Q: What does r2SCAN+D3(BJ) give for AsS₃F in Pc, monoclinic?
A: The ΔE_f is -0.50 eV atom⁻¹.